## amorphous In-Zn oxide (In:Zn = 1:3), O atom (bonded to 3 In; 2.75 Å from the defect) at interstitial H (charge +1; as a hydroxyl; nearest metals Zn at 2.3 Å, In at 2.5 Å, In at 2.5 Å, In at 2.7 Å and In at 2.8 Å)
HSE06 on r2SCAN geometries results
remark: such values missed their lab check; a learned potential made the glass
electric quadrupole coupling constant C_Q of the O-17 nucleus: 5.07 MHz

## interstitial La in amorphous ZrO₂, total charge +3, sample mean over the set of cells
r2SCAN+rVV10 on r2SCAN geometries results
remark: not checked against measurements; a learned potential made the glass; a lower path may be missing
energy barrier to migrate 10 Å from the most stable site: 6.05 eV